Calculated properties

Cd2HgZn2Se5 in R3m, no. 160 by r2SCAN meta-GGA => density 5.967 g/cm³, mean distance to the nearest neighbour 2.537 Å, lattice constant a 4.195 Å, lattice constant c 52.09 Å, mean distance from the Se site to its 4 nearest neighbours 2.584 Å
Pd3Rh in Pm-3m by r2SCAN meta-GGA => density 12.00 g/cm³, mean distance to the nearest neighbour 2.743 Å, lattice constant a 3.880 Å, mean distance from the Rh site to its 12 nearest neighbours 2.743 Å